According to HSE06 hybrid DFT, a missing copper atom (v_Cu) in CaCuAs in P6₃/mmc, no. 194 has an E(0/−) - E_VBM of 0.00 eV and an E_CBM - E(0/−) of 0.52 eV.
According to HSE06 hybrid DFT, a selenium-on-arsenic antisite (Se_As) in As₂SeS₂ in P2₁/c, no. 14 (crystallographic site 4e, x/a = 0.05, y/b = 0.13, z/c = 0.28) (remark: further charges may be stable) has an E(+/−) - E_VBM of 1.07 eV and an E_CBM - E(+/−) of 0.72 eV.
According to HSE06 hybrid DFT, iodine-site fluorine (F_I) in Tc₃Se₄I in P2₁/c, no. 14 has an E(0/−) - E_VBM of 1.39 eV and an E_CBM - E(0/−) of 0.05 eV.
According to DD-RSH-CAM, a missing selenium atom (v_Se) in ordered ZnSe₀.₂S₀.₈ in I-4m2, no. 119 has an E(2+/0) - E_VBM of 1.83 eV, an E_CBM - E(2+/0) of 1.88 eV, an E(0/−) - E_VBM of 2.97 eV, an E_CBM - E(0/−) of 0.74 eV, an E(−/2−) - E_VBM of 3.33 eV and an E_CBM - E(−/2−) of 0.38 eV.
According to r2SCAN with HSE06 band edges, oxygen-site chlorine (Cl_O) in Ba₃Sc(CO₃)F₇ in Cmcm, no. 63 (8g site at (0.1, 0.59, 0.25)) (remark: further charges may be stable) has an E(+/−) - E_VBM of 3.76 eV and an E_CBM - E(+/−) of 3.39 eV.
According to PBE0, a pair made of aluminum-site calcium and aluminum-site calcium (Ca_Al–Ca_Al) in alpha-Al₂O₃ (remark: the host may rearrange around Ca_Al–Ca_Al(+1)) has an E(+/0) - E_VBM of 1.09 eV.
According to r2SCAN+rVV10 with HSE06 band edges, calcium-site lithium (Li_Ca) in CaGa₂Se₄ in I422, no. 97 (remark: further charges may be stable) has an E(0/−) - E_VBM of 0.35 eV and an E_CBM - E(0/−) of 2.28 eV.
According to r2SCAN with HSE06 band edges, interstitial hydrogen (Hᵢ) in chalcopyrite AgInS₂ has an E(+/0) - E_VBM of 1.44 eV and an E_CBM - E(+/0) of 0.02 eV.
According to HSE06 hybrid DFT, a missing molybdenum atom (v_Mo) in SrMoN₃ in P1, no. 1 (on the 1a site, fractional coordinates 0.48, 0.51, 0.98) (remark: further charges may be stable) has an E(3+/2+) - E_VBM of 0.55 eV, an E_CBM - E(3+/2+) of 0.88 eV, an E(2+/+) - E_VBM of 1.05 eV and an E_CBM - E(2+/+) of 0.37 eV.
At the HSE06 hybrid DFT level, arsenic-site iodine (I_As) in ZB GaAs shows an E(2+/+) - E_VBM of 1.33 eV, an E_CBM - E(2+/+) of 0.02 eV and an E_CBM - E(+/0) of 0.00 eV.
At the DD-RSH-CAM level, zinc-site lithium (Li_Zn) in ordered Mg₀.₅Cd₀.₂₅Zn₀.₂₅S in I-42m, no. 121 shows an E(+/−) - E_VBM of 1.26 eV and an E_CBM - E(+/−) of 3.04 eV.
According to r2SCAN with HSE06 band edges, interstitial P in Ga4As3P in P-43m has an E(0/−) - E_VBM of 0.84 eV and an E_CBM - E(0/−) of 0.83 eV.
According to r2SCAN with HSE06 band edges, Si on Al's site in TlAlGeS3 in P21/m has an E(+/0) - E_VBM of 0.88 eV, an E_CBM - E(+/0) of 0.23 eV, an E(0/−) - E_VBM of 0.89 eV and an E_CBM - E(0/−) of 0.23 eV.
At the HSE06 hybrid DFT level, a cadmium-on-tellurium antisite (Cd_Te) in ordered Mg₀.₅Cd₀.₅Te in P-4m2, no. 115 (remark: further charges may be stable) shows an E(2+/0) - E_VBM of 1.36 eV and an E_CBM - E(2+/0) of 1.01 eV.
According to HSE06 hybrid DFT, a missing strontium atom (v_Sr) in Sr₂CaO₃ in P-3m1, no. 164 has an E(−/2−) - E_VBM of 0.80 eV and an E_CBM - E(−/2−) of 4.07 eV.
At the HSE06 hybrid DFT level, a missing cobalt atom (v_Co) in Ta₄Co₅As₅ in I-4, no. 82 (8g site at (0.11, 0.71, 0.49)) shows an E(2+/+) - E_VBM of 0.82 eV and an E_CBM - E(2+/+) of 1.06 eV.